DFT results

clean monoclinic HfO₂(1̄11) slab, surface O atom (bonded to 2 Hf, and to Hf of the adsorbate; level with the adsorbate-free surface's top heavy atom) beside the adsorbed product of the step Hf(NEtMe)4 → Hf(NEtMe)3* + NEtMe*, coverage 0.76 × 10¹⁴ cm⁻²; r2SCAN ΔSCF on r2SCAN+rVV10 geometries (remark: its lab check passed, but had no case like this; the product may have lower forms); O 1s core ionization energy (relative to the vacuum level of the surface with no adsorbate, calibrated using one experimental peak) 535.39 eV; O 1s chemical shift referenced to the substrate's own O 1s line -0.09 eV; initial-state contribution to the substrate-referenced oxygen 1s binding-energy shift -0.18 eV; O 1s final-state shift vs. the substrate line 0.09 eV